Simulation summary

According to r2SCAN, a freestanding 1.24-nm-thick (010)-oriented thin film of titanium disilicide [Fddd, #70] (with a the shortest axis and c the longest, 18 atomic layers, both faces Si-terminated and cut 0.72 Å above the next Ti layer, with 4.9 H atoms/nm² adsorbed in an ordered layer on the top face) has a vertical distance of hydrogen above the slab's uppermost atom of 0.72 Å, a shortest H–Si adsorbate–substrate distance of 1.62 Å and a shortest H–Ti adsorbate–substrate distance of 1.92 Å.